Computed values

Task: estimate the DFT (r2SCAN) result for SrMgIr2Si (space group P4/nmm).
Answer: magnitude of CQ(Mg) 1.24 MHz, highest-frequency Mg NQR line 0.372 MHz, Vzz at the Si nucleus -2.03 ×10²¹ V/m² and EFG asymmetry parameter η at the Si site 0.00

Q: What does DFT (r2SCAN) give for tetragonal Y₂Au₄ZnIn (space group P4/mmm)?
A: The interband ε2 at 0.5 eV is 78, the interband ε2 at 0.75 eV is 51, the interband ε2 at 1 eV is 35, the interband ε2 at 1.25 eV is 25, the interband ε2 at 1.5 eV is 20 and the interband ε2 at 2 eV is 9.6.